H$_2$* → 2 H* on Al/Ir-terminated IrAl(110) with 2.9 N(CH$_3$)$_2$ per nm² preadsorbed, surface cell area 1.02 nm² | optB88-vdW//rev-vdW-DF2 (remark: the same calculation in rev-vdW-DF2 missed its lab check on clean surfaces' barriers; the saddle is mainly another motion than the bond's breaking; the clean surface's value is doubtful) | energy of the transition state less that on the clean surface, both relative to the gas: 0.10 eV
Co(tmeda)Cl2 adsorbed on Co/Si-terminated CoSi(100) precovered with 5.1 CH3 per nm², 1.56 nm² cell, tmeda: tetramethylethylenediamine | rev-vdW-DF2 | shortest bond from adsorbate Co to surface Si: 2.17 Å | shortest bond from adsorbate Co to surface Co: 2.67 Å | shortest bond from adsorbate Cl to surface Co: 2.24 Å | Co-N bond length within the adsorbate: 2.20 Å | longest C-N bond length within the adsorbate: 1.49 Å | C-C bond length within the adsorbate: 1.52 Å
O vacancy with added H near the interface of monoclinic HfO$_2$(001) on amorphous SiO$_2$, located in the monoclinic-phase HfO$_2$, 0.7 Å off interface #1 | DFT-HSE06 (remark: one site in one model) | net spin moment (charge state +1): 0.00 μB | length of the H atom's shortest bond, to Hf (charge state +1): 1.940 Å | intrinsic atomic orbital (IAO) charge of the H atom (charge state +1): -0.32 e
ScF$_3$(100) (6-fold coordinated site), ligand transfer F* + Al(CH3)3 → CH3* + AlF(CH3)2, which hands CH3 to a top Sc atom (originally bonded to 6 F), 1.62 nm² surface cell | transition-state theory on ωB97M-V//r2SCAN+rVV10 (remark: r2SCAN+rVV10 missed its lab check on barriers; a higher saddle may lie on the way; a lower path may exist; the products lie above the transition state) | log10 of the rate constant of crossing the barrier in s⁻¹ (from the adsorbed state, 150 °C): 5.8 | log10 of the rate constant of crossing the barrier in s⁻¹ (from the adsorbed state, 250 °C): 6.9 | log10 of the rate constant of crossing the barrier in s⁻¹ (from the adsorbed state, 350 °C): 7.7
the aqueous reaction H3PO4 + Ge(OH)(GeH3)2(OGeH3) → P(O)(OH)2(OGe(OH)(GeH3)2) + GeH3(OH), undissociated molecules at 1 mol/L in pure water, no explicit solvent | DLPNO-CCSD(T)/CBS//B3LYP-D4 plus ωB97M-V/SMD solvation (remark: checked against only a few measurements) | Gibbs energy of reaction at 25 °C: -16.8 kJ/mol
clean TiN(100) surface, ordered monolayer of the carboxylic acid C13H23F3O2 (R-COOH → RCOO* + ½ H2, R = 12,12,12-trifluorododecyl), Γ = 4.48 molecules nm⁻², 2/cell | rev-vdW-DF2 (remark: this kind of calculation missed its lab check; such changes were mostly too negative) | change in work function on coating: 1.57 eV
OH-terminated amorphous InGaZnO$_4$ (6.9 OH nm⁻²), band of the O-H stretch of hydrogen-bonded OH bonded to Ga and In (the higher in wavenumber of 2 such; one mode per cell) at the reacting site after the step O-H* + MoO2Cl2 → O-MoO2Cl* + HCl, cell area 1.2 nm² | DFT-PBEsol (remark: not checked against measurements; one small patch, and a learned potential made the glass; the product may have lower forms) | infrared intensity (per cell, field normal to the surface): 98 km/mol
InAs (space group F$\bar{4}$3m), under [111] uniaxial compressive stress | DFT-r2SCAN (remark: past the first instability in r2SCAN) | shortest In-As distance (among the unstrained crystal's neighbours, at the highest stress): 2.57 Å | longest In-As distance (among the unstrained crystal's neighbours, at the highest stress): 2.67 Å
surface reaction SiI$_2$_ads → SiI_ads + I_ads on Ti$_5$Si$_3$(0001), Si/Ti termination | r2SCAN+rVV10//rev-vdW-DF2 (remark: not checked against measurements; run without spin, with rev-vdW-DF2's change with spin added; the program warned about an electronic state) | reaction energy (each species adsorbed separately): -1.01 eV
H/Ge(111) (1 ML, one H on each top Ge), adsorbed product of the step Ge-H* + MoO2Cl2 → Ge-MoO2Cl* + HCl, coverage = 0.80/nm2 | r2SCAN on r2SCAN+rVV10 geometries (remark: the product may have lower forms) | shift of the vacuum level by the adsorbate (relative to the adsorbate-free surface): 0.41 eV
gaseous CFClBrI, name: bromochlorofluoroiodomethane | G0W0@ωB97X-D3(BJ)//ωB97X-D3(BJ) | binding energy of occupied level 7 (counted from the highest, with levels of like energy grouped): 14.3 eV | binding energy of occupied level 8 (counted from the highest, with levels of like energy grouped): 17.6 eV | binding energy of occupied level 9 (counted from the highest, with levels of like energy grouped): 18.0 eV
cubic Y$_2$O$_3$, hydrogen interstitial paired with a germanium dopant on an yttrium site (H$_\text{i}$–Ge$_\text{Y}$), charge +1, spin 1/2, on the Y site with 6 O at a mean 2.28 Å, about C1 symmetry, nucleus: Ge with 3 O at 1.81 to 1.85 Å, part of the defect and with the most spin | PBEsol on HSE06 geometries (remark: this charge is never the stable one) | quadrupole coupling eQVzz/h of ⁷³Ge: -18.5 MHz | net spin on the atom (in its Voronoi cell): 0.308 electrons
amorphous Al$_2$O$_3$ sandwiched between W(110) electrodes with 6.2 additional O atoms/nm², added N atom (bonded to 1 Al at 1.84 Å and 3 W at 2.04 to 2.13 Å; 1.2 Å outside the electrode's outer plane) at N on O's site (1.2 Å outside the electrode's outer plane) in a stack | LAK ΔSCF on r2SCAN geometries (remark: atoms' shifts narrowly missed their lab check; one small model of the interface; the stack has a lower, rebuilt form; the oxide's binding energies are probably too high) | core-level N 1s binding energy (from the Fermi level, calibrated to one measured line): 396.63 eV
bare (001) surface of monoclinic HfO$_2$, etch step SOCl2(g) → Cl (on 2 Hf) + SOCl (on 2 Hf and 1 O), with the surface's Hf-O parted (SOCl2 breaking its S-Cl bond), 1.06 nm² surface cell | HSE06-D3(BJ)//r2SCAN+rVV10 (remark: not checked against measurements; the surface is metastable, as it has a lower form) | adsorption energy before reaction (negative if bound): -1.50 eV | reaction energy (from the separated reactants to the product): -3.48 eV
gas-phase dissociative electron attachment e⁻ + PdH(hfac) → Pd(hfac) + H⁻, hfac: hexafluoroacetylacetonato | B2GP-PLYP-D3(BJ)//ωB97X-D3(BJ) (remark: not checked against measurements) | thermochemical threshold energy at 0 K: 1.60 eV
Ag (space group Fm$\bar{3}$m), substitutional potassium dopant (K$_\text{Ag}$) | PBEsol on r2SCAN geometries (remark: not checked against measurements) | solution energy (against bulk K): 1.44 eV
SiGe (F-43m) with a substitutional oxygen concentration of 1.5×10²¹ cm⁻³ (6.25% of the silicon sublattice), ordered alloy, periodic array of neutral dopants, at the undoped r2SCAN lattice, site symmetry mm2, no spin-orbit coupling | HSE06 on r2SCAN geometries (remark: not checked against measurements; the host is distorted throughout the cell; another form is close in energy, and other methods may prefer it) | shift of the valence band edge on doping (aligned at the host's cores): -0.183 eV | spectral weight kept by the valence band edge: 73 % | share of the valence band edge on O: 2.6 % | shift of the conduction band edge on doping (aligned at the host's cores): 0.319 eV | spectral weight kept by the conduction band edge: 76 % | share of the conduction band edge on O: 2.9 %
SnF$_4$(001), reaction Sn* + 4 F* + CF3COOH(g) → Sn vacancy + SnF3(CF3COO)(g) + HF(g) at a top Sn atom (originally bonded to 6 F), 1.65 nm² surface cell | r2SCAN+rVV10 (remark: this method missed its lab check on which materials etch) | overall reaction energy per atom removed: 4.48 eV
RuTi (space group Pm$\bar{3}$m), vacancy-mediated indium diffusion, substituting for Ru, as a complex with a vacant Ru site | DFT-r2SCAN (remark: a structure wasn't relaxed in its final electronic state) | Bader charge of In (at the transition state): -0.65 e | magnetic moment of In (at the transition state): 0 μB | relaxation volume (at the transition state): 9.1 Å³ | shortest In-Ti distance (at the transition state): 2.74 Å | shortest In-Ru distance (at the transition state): 3.00 Å
2-atom rhenium nucleus on the surface of monolayer MoTe$_2$, most stable cluster geometry obtained, surface reaction not included | DFT-PBEsol (remark: the same calculation in r2SCAN+rVV10 missed its lab check; rests on an intact structure that is metastable against reacting with the surface) | energy per atom relative to the bulk metal: 5.16 eV | binding energy per atom against free atoms (positive if bound): 3.63 eV
the gas-phase protolysis RhCl3 + (CH3)3CNH2 → Rh((CH3)3CNH)Cl2 + HCl | PW6B95-D3(BJ)//ωB97X-D3(BJ) (remark: the same calculation in ωB97M-V missed its lab check on transition metals' reaction enthalpies; a ground state's spin is unsure) | reaction enthalpy at 298 K: -24.9 kJ/mol
H$_2$PO$_4$⁻-mediated Ti–O bond scission in the TiO$_2$ model cluster Ti(OH)$_3$-OTi(OH)$_3$ in water, 3 additional explicit waters, etchant concentration 1 mol/L, via initial coordination of the entering group to the metal | ωB97M-V/C-PCM//B3LYP-D4 (remark: this method missed its lab check; the change with temperature is unreliable; the metal has fewer neighbors than in many solids, so may react far more easily than its film; the metal may hold too few waters; ωB97M-V's barriers on metals are below measured ones; forms with a further bridge, which can be much lower, were left out) | log10 of the Eyring rate per bond in s⁻¹ (80 °C, 1 mol/L of etchant): 4.0 | log10 of the Eyring rate per bond in s⁻¹ (160 °C, 1 mol/L of etchant): 5.6
cadmium-doped ZnO, hexagonal BN-like polymorph with planarity enforced, 25% cation-site doping, on a wurtzite-phase (0001) template at -3% epitaxial strain, single quasirandom Zn$_{36}$Cd$_{12}$O$_{48}$ supercell | DFT-r2SCAN (remark: not checked against measurements) | lattice constant a: 3.230 Å | lattice constant c: 5.740 Å
c(4×4)β reconstruction of clean GaAs(001), neutral Mg atom on Ga's site, 1.28 nm² surface cell | HSE06-D3(BJ)//r2SCAN+rVV10 (remark: r2SCAN+rVV10 missed its lab check; may include the trapping of the dopant's carrier) | segregation energy from the ninth atomic layer to the third atomic layer (negative if favourable): -0.70 eV
fluorinated bixbyite In2O3(111), with 3.4 bridging F per nm², surface In atom (bonded to 4 O and F, and to Cl of the adsorbate; 1.2 Å below the adsorbate-free surface's top heavy atom) beside reacted SiMe3Cl (split into C3H9FSi (with F from the slab, with no bond to the surface) and Cl (on In)), coverage 0.56 per nm² | r2SCAN+rVV10 (remark: other products may be lower) | shortest bond length In-O: 2.09 Å | longest bond length In-O: 2.24 Å | bond length In-F: 2.29 Å | bond length In-Cl (to the adsorbate): 2.62 Å
non-crystalline GeS$_2$, one Kr atom, guest in the most stable position of one cell, its centre 2.97 Å from the nearest atom of the empty glass, nearest guest–host pair Kr–S at 3.50 Å | PBE0-D3(BJ) on r2SCAN+rVV10 geometries (remark: not checked against measurements; a learned potential made the glass) | solution energy (from the free gas, negative if bound): -0.13 eV
α-cristobalite SiO$_2$(101) surface with 4.9 single silanol groups per nm², Mo atom (bonded to 5 Cl, and to O of the surface) of intact adsorbed MoCl5, coverage = 0.61/nm2 | r2SCAN on r2SCAN+rVV10 geometries | Bader charge of Mo (ground state): 2.12 e | Bader charge of Mo (with the core hole, counting its charge): 1.78 e | local spin moment of Mo (ground state): 0.84 μB | local spin moment of Mo (with the core hole): 0.78 μB | adsorbate's gain of Bader electrons with the core hole (which overstates the charge transfer): 0.21
Zr-segregated Mo(110)/Ru(0001) coincidence interface, substitutional Mo site, distance to interface 1.2 Å, area per solute atom 1.05 nm², surface unit cell ratio 15:16, rotation angle 24.7°, Ru strain 3% and 0.9% | DFT-r2SCAN (remark: not checked against measurements; an idealized interface, with no sites tried inside the Ru) | segregation energy from a substitutional site in bulk Mo (negative if bound): -0.34 eV
MgZn7Se8 (space group F-43m), interstitial Ar, an ordered alloy, with the pure elements as reservoirs | DFT-HSE06 (remark: a lower state may be missing; not checked against measurements) | formation energy with Fermi level in mid gap: 3.78 eV | most stable charge with Fermi level in mid gap: 0.00 e | formation energy with Fermi level at valence band top (charge 0): 3.78 eV
sapphire (Al$_2$O$_3$), lanthanum dopant on an aluminum site paired with a chlorine dopant on an oxygen site (La$_\text{Al}$–Cl$_\text{O}$), charge 0, spin 1/2, about C1 symmetry, nucleus: O with 4 Al at 1.86 to 2.09 Å and 1 La at 2.81 Å, 2.81 Å from the atom with the most spin | DFT-HSE06 (remark: this charge is never the stable one) | net p spin on the atom (in its PAW sphere): 0.014 electrons
aniline adsorbed on GaN(0001), with three Cl for every four top Ga atoms, coverage 0.95 per nm², intact | rev-vdW-DF2//r2SCAN+rVV10 (remark: not checked against measurements; the slab has an unscreened polarization field; a bond of the surface opens) | adsorption energy (negative if bound): -0.44 eV
Co2PdTa4Se12 (space group C2/m), r2SCAN structure, axes b < a < c | r2SCAN + spin-orbit coupling (remark: without dispersion, so weakly bound layers or chains may lie too far apart; its Fermi surface is small, so slight doping could change this greatly) | mean Fermi velocity: 4.63 ×10⁵ m/s